* Zr3Mo2Al3B (zirconium molybdenum aluminum boride) (space group P63/mcm): a learned potential, quasi-harmonic to first order, on a structure that the potential relaxed and DFT didn't mean linear thermal expansivity at 300 K calculated with a machine-learned force field (MLFF) 6.1 ppm/K, mean linear thermal expansion coefficient from 300 to 1000 K predicted by a machine-learning potential 6.7 ppm/K, thermodynamic Grüneisen parameter at 300 K computed with a machine-learned interatomic potential 1.27, thermal pressure coefficient at 300 K from a machine-learning potential 2.78 MPa/K, lattice thermal expansion coefficient (1/a)(da/dT) at 300 K with an ML potential 7.4 ppm/K, linear thermal expansivity parallel to b at T = 300 K (machine-learned force field) 7.4 ppm/K
* Mg2Sb (space group F-43m): r2SCAN optical transmission window width above the lowest-energy plasmon 0.00 eV, width of the photon-energy interval showing hyperbolic behaviour 0.00 eV, C* value in CIELAB colour space 17, L* 76, red–green coordinate a* -2, b* color value (+ yellow, − blue) -17
* AgSCN (silver rhodanide) (space group C2/m): r²SCAN, of the electrons alone double refraction 0.470, real part of the refractive index 1.970
* PbCdOCl2 (space group P21/c): r2SCAN calculated E_gap 3.78 eV
* Li2Cu3H (lithium copper hydride) (space group P-3m1): optB86b-vdW total magnetic moment per atom 0.00 μB per atom
* RbSn2F5 (rubidium tin fluoride) (space group Imm2): DD-r²SCANH with spin-orbit coupling calculated E_gap 5.83 eV
* Li2Be(CN2)2 (space group P42/mcm): HSE06 calculated lowest direct bandgap 5.38 eV, ρ_calc 1.52 g cm⁻³, formation energy ΔEcp relative to the most competing phases 27 meV per atom
* TiO(SO4) (titanium(IV) oxysulfate) (space group Cc): r2SCAN formation enthalpy -2.20 eV per atom [experiment: TiO(SO4) (phase not stated): formation enthalpy = -1637 kJ/mol (298 K)]
* Sr2HfSnO6 (strontium hafnium tin oxide) (space group R-3), start: r²SCAN: GW (G0W0@r²SCAN) calculated E_gap 6.58 eV
* Li2PdSb (lithium palladium antimonide) (space group F-43m): r2SCAN r2SCAN plasma frequency 6.02 eV, ρ(300 K) for 8 nm × 8 nm wire from r2SCAN 26.5 μΩ·cm, phonon-limited resistivity at 77 K from the Ziman formula (r2SCAN) 2.61 μΩ·cm, temperature coefficient of the phonon-limited resistivity at 300 K in r2SCAN 0.36 % per K, Drude relaxation time at 300 K (r2SCAN) 9.5 fs, maximum-to-minimum directional resistivity ratio from the r²SCAN functional 1
* Tl2CuNbSe4 (space group C2): a calculation of effective masses (r²SCAN on HSE06's structure, without spin-orbit coupling) average hole effective mass 1.54 m₀, electron density-of-states effective mass 0.97 m₀, electron effective mass in the lightest direction 0.83 m₀, effective electron mass mn* in the direction of largest mass 1.42 m₀, energy separation to the next conduction band at the CBM 0.56 eV, hole density-of-states effective mass 2.79 m₀
* NaTaN2 (sodium tantalum nitride) (space group Cm): r2SCAN ρ_calc 8.08 g cm⁻³, cohesive energy Ec 5.77 eV per atom
* In2Te3Se2 (space group C2/m): r²SCAN+rVV10 ρ_calc 5.54 g cm⁻³, formation energy ΔEcp relative to the most competing phases 17 meV per atom, cohesive energy Ec 3.01 eV per atom
* Ti4Nb2O13 (titanium niobium oxide) (space group C2/c): r²SCAN with independent particles and HSE06's gap, at long wavelengths independent-particle birefringence Δn in the long-wavelength limit 0.102, n(0) (IPA) 2.38
* Rb2NaBN2 (space group I4/mmm): r2SCAN (remark: without LO-TO splitting) maximum zone-center phonon frequency (no LO-TO splitting) 1625 cm^-1
* Ni-Rh-Be compound NiRhBe2 (space group Fm-3m), spin-unpolarized: r2SCAN cell volume per atom 9.6 Å³/atom
* K4SeS (space group P4/mmm): r²SCAN with independent particles and HSE06's gap, at long wavelengths independent-particle birefringence Δn in the long-wavelength limit 0.001, n(0) (IPA) 1.77
* CsBrF4 (cesium tetrafluoridobromate(III)) (space group Immm): r2SCAN ρ_calc 4.07 g cm⁻³, formation energy ΔEcp relative to the most competing phases -63 meV per atom, cohesive energy Ec 2.67 eV per atom
* CsPbClF2 (space group Cm): r²SCAN+rVV10 cell volume per atom 26.8 Å³/atom
* KLa4Ti3NbO15 (space group P-3): r2SCAN bulk modulus B0 164 GPa
* YAgSe2 (space group R-3m): r2SCAN total magnetic moment per atom 0.00 μB per atom
* Cs3MoN3 (cesium molybdenum nitride) (space group C2/m), temperature: 300: Boltzmann equation in PET-MAD, on a structure that the potential relaxed and DFT didn't relative coherence contribution to the lattice thermal conductivity at 300 K (BTE, machine-learned potential) 29 %, τ_4ph⁻¹/τ_tot⁻¹ for heat-carrying phonons at T = 300 K (machine-learned potential, Boltzmann equation) 23 %, phonon MFP at 50% of cumulative κL at 300 K from the Boltzmann transport equation with an MLIP 2.8 nm
* Cs2HgTe2 (space group I4/mmm): r2SCAN ρ_calc 4.17 g cm⁻³, cohesive energy Ec 2.20 eV per atom
* AcCoN3 (space group C2/m): r2SCAN ρ_calc 6.49 g cm⁻³, formation energy ΔEcp relative to the most competing phases -5 meV per atom, cohesive energy Ec 5.09 eV per atom